Computed values

- LaAuO (P4/nmm), zinc at the gold position, 1 in every 16 substituted: r²SCAN calculated widest band gap in the vicinity of the Fermi level 0.421 eV, calculated E<sub>gap</sub> (HOMO-LUMO) 0.000 eV
- Cu<sub>3</sub>Sn<sub>2</sub>Bi (P6<sub>3</sub>/mmc), antimony at the tin position, 1 in every 12 substituted: SG4 electronic DOS in a window of about ±0.4 eV centered on the Fermi energy 0.402 states/eV per atom